Calculated properties

## Ho$_2$ZnTiO$_6$ (P2$_1$/c, #14)
r2SCAN results
volume per atom: 11.2 Å³/atom

## LuTiNbO6 (Imm2)
HSE06 results
total magnetic moment per atom: 0.00 μB per atom

## YbHg2 (P6/mmm)
PBEsol results
smallest principal value of the phonon-limited resistivity tensor at 300 K: 16.03 uOhm cm
resistivity anisotropy ρ$_{max}$/ρ$_{min}$: 1.76
phonon contribution to the electrical resistivity at 77 K (Ziman formula): 5.34 uOhm cm
phonon-limited TCR at 300 K: 0.34 % per K
Drude transport lifetime τ$_{tr}$ at T = 300 K: 12.2 fs
unscreened plasma energy ħω_p calculated with the PBEsol functional: 4.22 eV

## Ba$_3$Ga$_2$N$_4$ (Pnna, #52), gap: HSE06, wavelength: 589, thickness: 500
an independent-particle absorption spectrum (r2SCAN, shifted to HSE06's gap) results
computed absorption onset relative to the band gap: 0.28 eV
refractive index at 589 nm: 2.60
birefringence value (Δn) at λ = 589 nm: 0.080

## AlWO$_4$ (C2/m, #12), gap: HSE06, wavelength: 589, thickness: 500
r2SCAN with independent particles and HSE06's gap, at 589 nm results
refractive index n at 589 nm (below the direct band gap): 2.43
Δn at 589 nm (for hν < direct E$_g$): 0.523

## BaSrNb$_2$O$_7$ (Cmc2$_1$, #36)
r2SCAN results
formation enthalpy: -3.19 eV atom⁻¹

## Zr$_5$Ag$_4$ (I4/mmm, #139)
r2SCAN results
width of the photon-energy interval showing hyperbolic behaviour: 0.00 eV
chroma C*: 2
L*: 79
color coordinate a*: 0.00
b* value: -2
smallest principal plasma frequency ħω_p: 2.87 eV

## RbTl$_3$Br$_4$ (Im-3m, #229)
Pollmann-Büttner model on r2SCAN+rVV10, with the ions' screening results
E$_b$ (direct exciton, electronic + ionic screening): 0.0213 eV
radius of the direct exciton with lattice screening: 19.5 Å